Calculated properties

r2SCAN+rVV10 gives Cm2SiAt2 (space group P-3m1, No. 164) a sunlight absorbed by an opaque piece of 72 %, a daylight through a 10 nm film of 58 %, a width of hyperbolic range of 0.00 eV and a mean interband ε2 from 800 to 2500 nm of 5.9.
r2SCAN meta-GGA gives BaSn2 (space group P63/mmc) a sunlight absorbed by an opaque piece of 52 %, a daylight through a 10 nm film of 21 %, a width of hyperbolic range of 0.00 eV and a mean interband ε2 from 800 to 2500 nm of 14.
r2SCAN+rVV10 gives Cu2CdGeTe2Se2 (space group Fmm2, No. 42) a sunlight absorbed by an opaque piece of 67 %, a daylight through a 10 nm film of 57 %, a width of hyperbolic range of 0.00 eV and a mean interband ε2 from 800 to 2500 nm of 5.7.
r2SCAN+rVV10 gives SnN2Te2 (space group C2/m, No. 12) a sunlight absorbed by an opaque piece of 71 %, a daylight through a 10 nm film of 51 %, a width of hyperbolic range of 0.00 eV and a mean interband ε2 from 800 to 2500 nm of 1.9.
r2SCAN meta-GGA predicts that Zr2Rh5Sb (space group Pbam, No. 55) has a sunlight absorbed by an opaque piece of 44 %, a daylight through a 10 nm film of 15 %, a width of hyperbolic range of 0.00 eV and a mean interband ε2 from 800 to 2500 nm of 35.
r2SCAN+rVV10 predicts that Sb3O2S3 (space group I4/mmm, No. 139) has a sunlight absorbed by an opaque piece of 57 %, a daylight through a 10 nm film of 39 %, a width of hyperbolic range of 0.00 eV and a mean interband ε2 from 800 to 2500 nm of 12.
r2SCAN meta-GGA predicts that BaMnGe (space group P4/nmm) has a sunlight absorbed by an opaque piece of 57 %, a daylight through a 10 nm film of 25 %, a width of hyperbolic range of 0.00 eV and a mean interband ε2 from 800 to 2500 nm of 10.
r2SCAN meta-GGA predicts that Tm4Zn5Ge6 (space group Cmc2_1, No. 36) has a sunlight absorbed by an opaque piece of 49 %, a daylight through a 10 nm film of 16 %, a width of hyperbolic range of 0.00 eV and a mean interband ε2 from 800 to 2500 nm of 22.
r2SCAN+rVV10 gives Cu2HgGeTe2Se2 (space group Fmm2, No. 42) a sunlight absorbed by an opaque piece of 65 %, a daylight through a 10 nm film of 47 %, a width of hyperbolic range of 0.00 eV and a mean interband ε2 from 800 to 2500 nm of 7.7.
r2SCAN meta-GGA gives Li6Sb2S7 (space group C2/m, No. 12) a sunlight absorbed by an opaque piece of 74 %, a daylight through a 10 nm film of 67 %, a width of hyperbolic range of 0.17 eV and a mean interband ε2 from 800 to 2500 nm of 6.3.
r2SCAN meta-GGA gives NiRuGe2 (space group Pmc21) a sunlight absorbed by an opaque piece of 48 %, a daylight through a 10 nm film of 23 %, a width of hyperbolic range of 0.00 eV and a mean interband ε2 from 800 to 2500 nm of 30.
r2SCAN meta-GGA gives HfZrTiPd4P4 (space group Pm, No. 6) a sunlight absorbed by an opaque piece of 48 %, a daylight through a 10 nm film of 23 %, a width of hyperbolic range of 0.00 eV and a mean interband ε2 from 800 to 2500 nm of 26.
r2SCAN+rVV10 gives ordered HgTe0.8S0.2 (space group R3m, No. 160) a sunlight absorbed by an opaque piece of 65 %, a daylight through a 10 nm film of 38 %, a width of hyperbolic range of 0.00 eV and a mean interband ε2 from 800 to 2500 nm of 4.6.
r2SCAN+rVV10 predicts that Rb2Sn2BiP (space group P3m1, No. 156) has a sunlight absorbed by an opaque piece of 65 %, a daylight through a 10 nm film of 33 %, a width of hyperbolic range of 0.00 eV and a mean interband ε2 from 800 to 2500 nm of 2.4.
r2SCAN+rVV10 predicts that 1T-VS2 (space group P-3m1) has a sunlight absorbed by an opaque piece of 57 %, a daylight through a 10 nm film of 36 %, a width of hyperbolic range of 0.00 eV and a mean interband ε2 from 800 to 2500 nm of 23.
r2SCAN+rVV10 predicts that AsP (space group P2/m, No. 10) has a sunlight absorbed by an opaque piece of 60 %, a daylight through a 10 nm film of 35 %, a width of hyperbolic range of 0.00 eV and a mean interband ε2 from 800 to 2500 nm of 4.1.
r2SCAN meta-GGA predicts that Ba3RuO7 (space group P4/mbm, No. 127) has a sunlight absorbed by an opaque piece of 66 %, a daylight through a 10 nm film of 53 %, a width of hyperbolic range of 0.00 eV and a mean interband ε2 from 800 to 2500 nm of 9.6.
r2SCAN meta-GGA gives TaNiB (space group Pnma, No. 62) a sunlight absorbed by an opaque piece of 43 %, a daylight through a 10 nm film of 19 %, a width of hyperbolic range of 0.00 eV and a mean interband ε2 from 800 to 2500 nm of 40.
r2SCAN meta-GGA predicts that LaCuH4 (space group P21/m) has a sunlight absorbed by an opaque piece of 62 %, a daylight through a 10 nm film of 42 %, a width of hyperbolic range of 0.00 eV and a mean interband ε2 from 800 to 2500 nm of 9.5.
r2SCAN+rVV10 gives CuIn3As2Se2 (space group P-4m2, No. 115) a sunlight absorbed by an opaque piece of 68 %, a daylight through a 10 nm film of 49 %, a width of hyperbolic range of 0.00 eV and a mean interband ε2 from 800 to 2500 nm of 3.5.
r2SCAN+rVV10 gives Tl2CuAuSe4 (space group I-4, No. 82) a sunlight absorbed by an opaque piece of 63 %, a daylight through a 10 nm film of 52 %, a width of hyperbolic range of 0.00 eV and a mean interband ε2 from 800 to 2500 nm of 15.
r2SCAN+rVV10 predicts that Ta4SiTe4 (space group Pbam, No. 55) has a sunlight absorbed by an opaque piece of 60 %, a daylight through a 10 nm film of 39 %, a width of hyperbolic range of 0.20 eV and a mean interband ε2 from 800 to 2500 nm of 7.4.
r2SCAN meta-GGA predicts that NpOSe (space group P4/nmm, No. 129) has a sunlight absorbed by an opaque piece of 66 %, a daylight through a 10 nm film of 44 % and a mean interband ε2 from 800 to 2500 nm of 8.2.
r2SCAN+rVV10 gives RbZnSbTe3 (space group Cmcm, No. 63) a sunlight absorbed by an opaque piece of 59 %, a daylight through a 10 nm film of 31 %, a width of hyperbolic range of 0.00 eV and a mean interband ε2 from 800 to 2500 nm of 7.9.
r2SCAN meta-GGA predicts that Ba3Cu2Zn2P4 (space group P-3m1) has a sunlight absorbed by an opaque piece of 65 %, a daylight through a 10 nm film of 35 %, a width of hyperbolic range of 0.00 eV and a mean interband ε2 from 800 to 2500 nm of 0.96.
r2SCAN meta-GGA predicts that titanium(II) telluride (space group P-6m2, No. 187) has a sunlight absorbed by an opaque piece of 52 %, a daylight through a 10 nm film of 28 %, a width of hyperbolic range of 0.00 eV and a mean interband ε2 from 800 to 2500 nm of 27.
r2SCAN meta-GGA gives CrGa4 (space group Im-3m) a sunlight absorbed by an opaque piece of 53 %, a daylight through a 10 nm film of 17 % and a mean interband ε2 from 800 to 2500 nm of 14.
r2SCAN meta-GGA predicts that CaHgGe (space group P6_3mc, No. 186) has a sunlight absorbed by an opaque piece of 45 %, a daylight through a 10 nm film of 11 %, a width of hyperbolic range of 0.00 eV and a mean interband ε2 from 800 to 2500 nm of 12.
r2SCAN meta-GGA predicts that ScNiAs (space group P6_3mc, No. 186) has a sunlight absorbed by an opaque piece of 53 %, a daylight through a 10 nm film of 19 %, a width of hyperbolic range of 0.00 eV and a mean interband ε2 from 800 to 2500 nm of 12.
r2SCAN meta-GGA gives MgAuO2 (space group Cmmm, No. 65) a sunlight absorbed by an opaque piece of 79 %, a daylight through a 10 nm film of 75 %, a width of hyperbolic range of 0.00 eV and a mean interband ε2 from 800 to 2500 nm of 3.1.
r2SCAN+rVV10 gives GaSnBiTe (space group R3m, No. 160) a sunlight absorbed by an opaque piece of 60 %, a daylight through a 10 nm film of 29 %, a width of hyperbolic range of 0.00 eV and a mean interband ε2 from 800 to 2500 nm of 2.0.
r2SCAN meta-GGA gives Sr2CaSiO (space group P4/mmm, No. 123) a sunlight absorbed by an opaque piece of 65 %, a daylight through a 10 nm film of 42 %, a width of hyperbolic range of 0.00 eV and a mean interband ε2 from 800 to 2500 nm of 7.1.